DFT-HSE06 gives CuBa2Fe2N3 (space group C2/c) a density of 5.791 g/cm³, a mean distance to the nearest neighbour of 2.119 Å, a lattice constant a of 7.091 Å, a lattice constant b of 11.80 Å, a lattice constant c of 6.755 Å and a β of the conventional cell of 93.50 °.
When O2Sn (P42/mnm) is measured, the band gap is 3.7 eV (n-type). DFT-PBEsol gives tetragonal rutile O<sub>2</sub>Sn a calculated band gap of 0.9 eV.